Compound & System & Functional & Remark & Result \\
\hline
amorphous SiO2 with 4.1 F per nm² & reaction MoOCl4 → MoOCl3* + Cl* (opening one of the surface's Si-O bonds), 1.45 nm² cell, gas at 10 Pa & transition-state theory on r2SCAN+rVV10 & this method missed its lab check on sticking probabilities; a higher saddle may lie on the way; one patch of a glass that a learned potential made; the product can fall back, so it assumes a further step that takes 1 s; the product may have a lower form; the slab has a lower form; with estimated vibrations & log10 of the net rate per site in s⁻¹ at 150 °C, ignoring competing reactions -9.1; log10 of the net rate per site in s⁻¹ at 250 °C, ignoring competing reactions -9.6; log10 of the net rate per site in s⁻¹ at 350 °C, ignoring competing reactions -10.3; log10 of the net rate per site in s⁻¹ at 450 °C, ignoring competing reactions -10.8 \\
clean Ru(0001) surface & reaction HfCl4 → HfCl3* + Cl* at a full inhibitor layer of butylsilane (bound by SiH3(nBu) → SiC4H10* + H2; 6.3 per nm²), 1.57 nm² cell, gas at 10 Pa & transition-state theory on optB88-vdW//r2SCAN+rVV10 & not checked against measurements; from a constrained structure, not a true saddle; the final products' energy is unknown; the inhibitors move aside, over an unknown barrier; the reference layer relaxed to a lower form; with estimated vibrations & log10 of the net rate per site in s⁻¹ at 150 °C, ignoring competing reactions -56.9; log10 of the net rate per site in s⁻¹ at 250 °C, ignoring competing reactions -46.1; log10 of the net rate per site in s⁻¹ at 350 °C, ignoring competing reactions -38.8 \\
amorphous HfO$_{2}$ surface bearing 6.7 OH groups per nm² & reaction C3H3N2* + H* → imidazole at a full inhibitor layer of imidazole (bound by imidazole + OH* → C3H3N2* + H2O; 3.3 per nm²), 1.19 nm² cell & transition-state theory on HSE06-D3(BJ)//r2SCAN+rVV10 & r2SCAN+rVV10 missed its lab check on layers' densities and losses; one patch of a glass that a learned potential made; other bonds change too; the loss may only thin the layer & log10 of the net rate per site in s⁻¹ at 150 °C, ignoring competing reactions -5.0; log10 of the net rate per site in s⁻¹ at 250 °C, ignoring competing reactions -0.6; log10 of the net rate per site in s⁻¹ at 350 °C, ignoring competing reactions 2.4; log10 of the net rate per site in s⁻¹ at 450 °C, ignoring competing reactions 4.5 \\
clean W(110) surface & reaction [C4H9S]* + TaCl5 → Cl* + [C4H9S]TaCl4 at a full inhibitor layer of butanethiol (bound by BuSH → C4H9S* + ½ H2; 6.1 per nm²), less one molecule per cell,, 1.48 nm² cell, gas at 10 Pa & transition-state theory on r2SCAN+rVV10 & not checked against measurements; from a constrained structure, not a true saddle; other bonds change too; the adsorbed precursor is ionized, so this holds only at about one per cell; the reference layer relaxed to a lower form; the top may be a constrained point on the way into the layer; with estimated vibrations & log10 of the net rate per site in s⁻¹ at 250 °C, ignoring competing reactions -5.5; log10 of the net rate per site in s⁻¹ at 400 °C, ignoring competing reactions -3.1; log10 of the net rate per site in s⁻¹ at 550 °C, ignoring competing reactions -1.5 \\